When a Ca-for-Sc substitution (Ca_Sc) in trigonal ordered Sc0.5Al0.5N [P3m1, #156] (1 out of 9) is calculated with DFT-PBE, the largest spin moment on one atom is 0.276 μB.
When a neutral O vacancy (next to 1 Nb, 1 Ru and 1 Ti) in TiRu2NbO8 [Cmmm] (24-atom cell) is calculated with DFT (r2SCAN) (remark: doubtful), the largest spin moment on one atom is 1.468 μB.
When orthorhombic ordered CrTa0.5Nb0.5O4 [C222, #21] is calculated with DFT-PBEsol, the largest spin moment on one atom is 2.387 μB.
When a 2D form of GeCrTe3 is calculated with PBE+U, the largest spin moment on one atom is 3.414 μB.